Simulation summary

## the reaction CH3CH2OH* → CH3CHOH* + H* on Ir(111) precovered with 1.9 (MeCp) per nm², 1.61 nm² cell
rev-vdW-DF2 results
C-H bond length in the transition state (breaking bond): 1.54 Å
magnitude of the TS imaginary frequency with the slab atoms held fixed: 807 cm⁻¹
net charge on the adsorbate at the saddle point (Bader partitioning): 0.03 e
ZPE correction to the forward barrier: -0.16 eV

## decomposition of surface-bound CH2CHCH2 to surface-bound CH2CHCH and hydrogen adatom on Pt(111)
rev-vdW-DF2 results
C-H bond length in the transition state (breaking bond): 1.55 Å
magnitude of the TS imaginary frequency with the slab atoms held fixed: 779 cm⁻¹
net charge on the adsorbate at the saddle point (Bader partitioning): 0.06 e
ZPE correction to the forward barrier: -0.14 eV

## CH3CH2CH2* → CH3CH2CH* + H* on the Al-terminated Ni2Al3(10-11) surface
rev-vdW-DF2 results
C-H bond length in the transition state (breaking bond): 1.69 Å
magnitude of the TS imaginary frequency with the slab atoms held fixed: 1205 cm⁻¹
net charge on the adsorbate at the saddle point (Bader partitioning): -1.51 e
ZPE correction to the forward barrier: -0.17 eV

## dissociation of adsorbed CH3CH2CH3 into adsorbed CH3CH2CH2 and adsorbed H on the Si-terminated (021) surface of ZrSi2 (c < a < b setting)
rev-vdW-DF2 results
remark: the barrier may be too low, as DFT didn't follow the whole path
C-H bond length in the transition state (breaking bond): 1.75 Å
magnitude of the TS imaginary frequency with the slab atoms held fixed: 341 cm⁻¹
net charge on the adsorbate at the saddle point (Bader partitioning): -0.77 e
ZPE correction to the forward barrier: -0.15 eV

## the reaction Rh(cod)(Cp)* + O* → Rh(cyclo[CCHCHCHCH])(cod)* + OH* on Rh(211) precovered with 7.9 O per nm², 1.78 nm² cell, cod: 1,5-cyclooctadiene
rev-vdW-DF2 results
remark: the layer rearranges into a higher form than its reference, and a lower one may exist
C-H bond length in the transition state (breaking bond): 1.37 Å
H–O distance in the transition state, forming bond: 1.32 Å
magnitude of the TS imaginary frequency with the slab atoms held fixed: 1509 cm⁻¹
net charge on the adsorbate at the saddle point (Bader partitioning): -0.23 e
ZPE correction to the forward barrier: -0.13 eV

## the reaction C6H6* → cyclo[CCHCHCHCHCH]* + H* on Si/Ti-terminated C54-TiSi2(131) (axes a < b < c)
rev-vdW-DF2 results
C-H bond length in the transition state (breaking bond): 1.67 Å
magnitude of the TS imaginary frequency with the slab atoms held fixed: 945 cm⁻¹
net charge on the adsorbate at the saddle point (Bader partitioning): -0.98 e
ZPE correction to the forward barrier: -0.20 eV

## decomposition of surface-bound Mo(CH2CHCHCH2)2 to surface-bound Mo(CH2CHCHCH2)(CH2CHCCH2) and hydrogen adatom on Mo(110)
rev-vdW-DF2 results
C-H bond length in the transition state (breaking bond): 1.67 Å
net charge on the adsorbate at the saddle point (Bader partitioning): -2.34 e

## reaction Co(acac)2* → Co(CH3C(O)CHC(CH2)O)(acac)* + H* on Si-terminated CoSi2(111) precovered with 8.1 H per nm², 1.49 nm² cell, acac: acetylacetonate
rev-vdW-DF2 results
remark: the layer has a lower arrangement that the search missed
C-H bond length in the transition state (breaking bond): 1.45 Å
magnitude of the TS imaginary frequency with the slab atoms held fixed: 946 cm⁻¹
net charge on the adsorbate at the saddle point (Bader partitioning): -1.11 e
ZPE correction to the forward barrier: -0.16 eV